Simulation summary

compound & space group & system & theory & remark & result \\
\hline
reaction cyclo[C(CH)CCHCHCH]* → cyclo[CCCHCHCH]* + CH* on Al/Sc-terminated Al3Sc(111) & - & - & harmonic transition-state theory on r²SCAN+rVV10//rev-vdW-DF2 & the same calculation in rev-vdW-DF2 missed its lab check on barriers & log10 k_fwd (s⁻¹) at 200 °C 0.1; log10 k_fwd (s⁻¹) at 300 °C 2.3; log10 k_fwd (s⁻¹) at 400 °C 3.8; log10 of the reverse rate coefficient in s⁻¹ per surface site at 300 °C, for unit coverages of the reacting species 2.6 \\
amorphous SiO_x (x = 1.75) in a supercell of composition Si40O70 & - & one H2O molecule, at one cell's lowest site, centred 2.71 Å from the nearest atom of the undisturbed glass, closest contact H to O 1.90 Å & r²SCAN+rVV10 & not checked against measurements; the glass is a bond-switching model & incorporation energy relative to the isolated gas species (negative if bound) -0.64 eV; ZPE term in the dissolution energy 0.10 eV \\
elementary step CCHCHC(O)CHC* + O* → CCHC(O)CHCC* + OH* on Mo(110) & - & - & harmonic transition-state theory on optB88-vdW//rev-vdW-DF2 & the same calculation in rev-vdW-DF2 missed its lab check on barriers & log10 of the forward rate coefficient in s⁻¹ per surface site at 200 °C, for unit coverages of the reactants -7.2; log10 of the forward rate coefficient in s⁻¹ per surface site at 300 °C, for unit coverages of the reactants -3.6; log10 of the forward rate coefficient in s⁻¹ per surface site at 400 °C, for unit coverages of the reactants -1.1; log10 of the reverse rate coefficient in s⁻¹ per surface site at 300 °C, for unit coverages of the reacting species 5.6 \\
SiO2/Si(111) stack & - & Si atom (bonded to 1 H at 1.64 Å and 3 Si at 2.34 Å; bonded to the added H; 4.2 Å into the Si from the interface) at interstitial H (charge +1; 2.6 Å into the Si from the interface) in a stack & HSE & one small model of the interface & ground-state intrinsic atomic orbital (IAO) charge on the silicon atom 0.23 e \\
the reaction Ti(N(CH3)2)4* → Ti(CH3NCH2)(N(CH3)2)3* + H* on Si-terminated TiSi(210) (axes b < c < a) & - & - & RPBE//rev-vdW-DF2 & the reactant is unbound in this method, so this means little & ETS − EIS, with the adsorbed reactant as initial state 0.77 eV \\
YAG (yttrium aluminium garnet) & - & substitutional tantalum impurity at the aluminum site (Ta(Al)), on the 16a site with 6 O neighbours at a mean 1.92 Å & DD-RSH-CAM & spin-orbit coupling matters here, and is left out; less sure for a partly filled d or f shell; a charge may not be stable; the carriers may be the host's own; the host's gap may be too wide & (2-/-) defect level above the top of the valence band 7.43 eV; (2-/-) defect level below the bottom of the conduction band 0.66 eV \\
the reaction CH2CNH* → CH2CN* + H* on Cu(111) & - & - & harmonic transition-state theory on rev-vdW-DF2 & this method missed its lab check on barriers & log10 k_fwd (s⁻¹) at 200 °C 7.8; log10 k_fwd (s⁻¹) at 300 °C 9.0; log10 k_fwd (s⁻¹) at 400 °C 9.9; log10 of the reverse rate coefficient in s⁻¹ per surface site at 300 °C, for unit coverages of the reacting species 6.5; log10 γ at 300 °C, γ = reaction probability per gas-surface collision -2.5 \\
cubic metallic rhodium & Fm-3m & freestanding 1.14 nm thick membrane with (100) surface orientation, made, 6 atomic layers, with 6.9 F atoms/nm² adsorbed in an ordered layer on the top face & RPBE on rescaled r²SCAN geometries & not checked against measurements & surface binding energy per adsorbed F atom with respect to ½ F2 (negative if favourable, not ZPE-corrected) -2.53 eV \\
gaseous Hf(NH2) & - & name: amidohafnium & ωB97M-V//ωB97X-D3(BJ) & - & ground-state spin multiplicity (2S + 1) 2 \\
SrTiO3 perovskite with 2 Y on Sr sites and 1 strontium vacancy per 4 f.u. & - & lowest arrangement found, stress-free, space group Pm & r²SCAN+rVV10 & not checked against measurements & mean distance between yttrium and its coordinating neighbours 2.383 Å; shortest bond distance involving yttrium 2.279 Å; effective coordination number (ECoN) of Y 7.9; maximum yttrium offset with respect to its site in the ideal structure 0.38 Å; mean distance between strontium and its coordinating neighbours 2.602 Å; shortest bond distance involving strontium 2.407 Å \\
homogeneous gas reaction in which Mo(CO)5 oxidatively adds HCl to afford MoHCl(CO)5 & - & - & transition-state theory with Eckart tunneling on ωB97M-V//ωB97X-D3(BJ) & this method missed its lab check on rates; part of the path wasn't followed, so the barrier may be higher; overstated, as the saddle lies below the reactants; may be far slower at low pressure & log10 of the reaction efficiency k/k_coll at 100 °C in the high-pressure limit -2.3; log10 of the reaction efficiency k/k_coll at 200 °C in the high-pressure limit -2.5; log10 of the reaction efficiency k/k_coll at 300 °C in the high-pressure limit -2.7; log10 of the reaction efficiency k/k_coll at 400 °C in the high-pressure limit -2.7 \\
zinc-blende aluminum monophosphide & F-43m & substitutional molybdenum impurity at the aluminum site (Mo(Al)), charge +1, 2 unpaired electrons & HSE06 (partly with r²SCAN force constants) + T-matrix & not checked against measurements; the defect's scattering is probably a little low; a weak resonance can come from the cell's size; leaves out scattering by the defect's spin or reorientation & resonance frequency for phonon scattering 2.7 THz \\